Cu4In3Sn3 [P3m1, No. 156] by r²SCAN -> energy of formation 0.0 eV/atom
CuNa5O2Te [P4/mmm, No. 123] by MACE-MPA-0 (machine-learned potential) -> shear modulus (Hill average) 15.97 GPa, Young's modulus (Hill average) 41.17 GPa, elastic constant C11 63.96 GPa, elastic constant C12 14.96 GPa, elastic constant C13 20.24 GPa, elastic constant C33 53.94 GPa
KLaHfTiO6 [F-43m] by HSE -> mean electron mass 0.56 m_e
Br2IPbRb [Cmc21, No. 36] by AM05 -> volume 40 Å³/atom
Sr2CaRhS6 [P21/c] by r²SCAN+rVV10 -> density of states within about 0.4 eV of the Fermi level 0.486 states/eV per atom
4H-germanium carbide [P63mc, No. 186], uniaxial ε_[0001] = -4.5%, ε⊥ = 0 by HSE -> calculated smallest direct gap 3.708 eV, hole mass (harmonic mean over directions) 0.383 m_e
Cu2F8NiSr [P2/m, No. 10] by PBEsol+DMFT (remark: not the ground state) -> calculated band gap 6.3 eV
CaZrSeO6 [P312], +1.6% biaxial strain in the (11-20) plane by PET-OMAD-S+D3(BJ) (machine-learned potential) -> energy relative to the unstrained cell 2.984 meV/atom, mean in-plane stress, positive in tension 2.337 GPa
ordered Ge0.875Sn0.125 [P-43m, No. 215] by r²SCAN -> bulk modulus 65 GPa
CS2 [P63/mmc], at 1.5 GPa by PBEsol+D3(BJ) -> density of states within about 0.2 eV of the Fermi level 0.611 states/eV per atom
InLi3 [I4/mmm, No. 139] by rev-vdW-DF2 -> volume 19 Å³/atom
C6Mo3Si2Ti [P3m1, No. 156] by BEEF-vdW -> volume 12 Å³/atom